According to transition-state theory on rev-vdW-DF2//r2SCAN+rVV10, the reaction Cl* + AsH3 → AsH2* + HCl on Si(100)-2×1:Cl, with a single Cl on every dimer atom (lateral cell area 1.18 nm², under 10 Pa of gas) (remark: this method missed its lab check on sticking probabilities) has an Arrhenius activation energy referenced to the adsorbed state at 250 °C of 1.06 eV, a log10 k_fwd (k_fwd in s⁻¹, adsorbed reactant) at 250 °C of 0.4, a log10 of the back-reaction rate constant in s⁻¹ at 250 °C of 8.5 and a log10 of the reactive sticking probability at 250 °C of -13.1.
According to transition-state theory on HSE06-D3(BJ)//r2SCAN+rVV10, the reaction [C4H10O3Si]H* + HfCp(NMe2)3 → [C4H10O3Si]Hf(C5H5)(NMe2)2* + HNMe2 (HfCp(NMe2)3 = (cyclopentadienyl)tris(dimethylamido)hafnium) at a full inhibitor layer of butyltrihydroxysilane (bound by Si(nBu)(OH)3 + NH2* → SiC4H11O3* + NH3; 3.4 per nm²), less one molecule per cell, on amorphous Si3N4 with 4.3 NH2 and 4.3 NH per nm² (1.16 nm² cell, gas at 10 Pa) (remark: not checked against measurements; its edge-sharing tetrahedra may be unusually reactive; one patch of a glass that a learned potential made; the reference layer relaxed to a lower form; the slab has a lower form; with estimated vibrations) has an Arrhenius activation energy referenced to the adsorbed state at 250 °C of 0.05 eV, a log10 k_fwd (k_fwd in s⁻¹, adsorbed reactant) at 250 °C of 10.7, a log10 of the back-reaction rate constant in s⁻¹ at 250 °C of 8.2 and a log10 of the reactive sticking probability at 250 °C of 0.0.
At the transition-state theory on ωB97M-V//r2SCAN+rVV10 level, the reaction O-H* + Ru(EtCp)2 → O-Ru(EtCp)* + EtCpH (Ru(EtCp)2 = bis(ethylcyclopentadienyl)ruthenium) at a full inhibitor layer of dichlorodimethylsilane (bound by SiMe2Cl2 + H* → SiC2H6Cl* + HCl; 2.8 per nm²) on amorphous SiO2 surface with an OH density of 4.1 nm⁻² (lateral cell area 1.45 nm², under 10 Pa of gas) (remark: not checked against measurements; one patch of a glass that a learned potential made; the slab has a lower form; with estimated vibrations) shows an Arrhenius activation energy referenced to the adsorbed state at 250 °C of 2.47 eV, a log10 k_fwd (k_fwd in s⁻¹, adsorbed reactant) at 250 °C of -12.8, a log10 of the back-reaction rate constant in s⁻¹ at 250 °C of 8.9, an E_a for desorption of the gaseous product (Arrhenius, 250 °C) of 0.65 eV, a lg(k_des/s⁻¹) for gaseous product desorption, T = 250 °C of 11.4 and a log10 of the reactive sticking probability at 250 °C of -25.0.
At the transition-state theory on r2SCAN+rVV10 level, the reaction C6H9* + H2 → hexyne + H* at a full inhibitor layer of 3-hexyne (bound by hexyne → C6H9* + ½ H2; 2.8 per nm²) on pristine TiN(100) (lateral cell area 1.78 nm², under 10 Pa of gas) (remark: this method missed its lab check on layers' densities and losses) shows an Arrhenius activation energy referenced to the adsorbed state at 250 °C of 0.61 eV, a log10 of the attempt frequency for reaction from the adsorbed state in s⁻¹ at 250 °C of 12.4, a log10 k_fwd (k_fwd in s⁻¹, adsorbed reactant) at 250 °C of 6.5, a log10 of the back-reaction rate constant in s⁻¹ at 250 °C of 8.9, an E_a for desorption of the gaseous product (Arrhenius, 250 °C) of 0.62 eV and a base-10 logarithm of the Arrhenius A factor for release of the gaseous product from the surface, in s⁻¹, at 250 °C of 17.3.